Computed values

crystal & space group & theory & remark & formation energy [eV atom⁻¹] & observed \\
\hline
PdInSn & Cmmm & optB86b-vdW & doubtful: it includes the strain energy of another functional's geometry & -0.3 & - \\
SnCdTe$_{2}$ & P3m1 & r2SCAN & doubtful: it includes the strain energy of another functional's geometry & -0.3 & - \\
HfZr$_{2}$ & P$\bar{6}$2m & WC & doubtful: it includes the strain energy of another functional's geometry & 0.0 & - \\
Sc2InBN4 & Pm & HSE06 & - & -0.8 & - \\
GaAl$_{4}$Sb$_{2}$N$_{3}$ & C2 & LDA & doubtful: it includes the strain energy of another functional's geometry & -0.6 & - \\
Ta3CN2 & Ima2 & r2SCAN & - & -1.1 & - \\
MgTa2O6 & Amm2 & HSE06 & - & -2.8 & - \\
Ti$_{3}$Ta$_{3}$C$_{2}$N$_{4}$ & P3m1 & MACE-MPA-0 (machine-learned potential) & - & -1.2 & - \\
CoIn$_{4}$ & I4/mmm & LDA & - & 0.1 & - \\
BAl$_{4}$N$_{2}$As$_{3}$ & I$\bar{4}$m2 & WC & doubtful: it includes the strain energy of another functional's geometry & -0.5 & - \\
ordered Ti$_{0.5}$Zr$_{0.5}$Zn & Fm$\bar{3}$m & LDA & - & -0.2 & - \\
Mg$_{6}$CdZnTe$_{8}$ & P4/mmm & PBEsol & - & -0.7 & - \\
Cs4TeHI & I4mm & r2SCAN & - & -1.2 & - \\
Mg3BeSe4 & P-43m & r2SCAN & - & -1.3 & - \\
BaIn2P2 & R-3m & PET-OMat-S (machine-learned potential) & - & -0.6 & - \\
Ta$_{5}$W & Cmmm & HSE06 & doubtful: it includes the strain energy of another functional's geometry & 0.0 & - \\
ordered Rb$_{2}$S$_{0.5}$Se$_{0.5}$ & P4/mmm & HSE06 & doubtful: it includes the strain energy of another functional's geometry & -1.1 & - \\
Hf$_{3}$W$_{3}$Ge$_{2}$Si & P$\bar{6}$2m & PBEsol & - & -0.5 & - \\
RuCuGaAl & F$\bar{4}$3m & LDA & - & -0.3 & - \\
LaRhTe & F$\bar{4}$3m & SCAN & doubtful: it includes the strain energy of another functional's geometry & -1.3 & - \\
Zr2SiGeO8 & I-4m2 & rVV10 & - & -3.0 & - \\
TiPdPtAu & I$\bar{4}$m2 & revTPSS & doubtful: it includes the strain energy of another functional's geometry & -0.7 & - \\
Ba2Mg2SiGe & Pmc21 & HSE06 & - & -0.5 & - \\
ZnIn$_{2}$SnN$_{4}$ & Pmm2 & PBEsol & - & 0.0 & - \\
Ca$_{2}$MnNi$_{2}$ & C2/m & PET-OMat-S (machine-learned potential) & - & -0.1 & - \\
SrCaCu$_{2}$As$_{2}$ & P$\bar{3}$m1 & r2SCAN & - & -1.0 & - \\
Y$_{2}$ZrN$_{2}$ & R$\bar{3}$m & r2SCAN+D3(BJ) & - & -1.6 & - \\
AlIn$_{3}$PAs$_{3}$ & Cm & PET-OMat-S (machine-learned potential) & - & -0.1 & - \\
ZrTi$_{2}$SSe$_{5}$ & Cm & r2SCAN+D3(BJ) & - & -1.4 & - \\
RbN3 & R-3m & WC & - & -0.3 & RbN3 (I4/mcm): formation enthalpy = -0.29 kJ/mol \\
BiAsO4 & I41/a & LDA & - & -1.5 & BiAsO4 (phase not stated): formation enthalpy = -795.21 kJ/mol, or -1.3736 eV/atom (298.15 K) \\
Cd$_{2}$Zn$_{2}$S$_{3}$Se & Pm & r2SCAN+D4 & doubtful: it includes the strain energy of another functional's geometry & -0.9 & - \\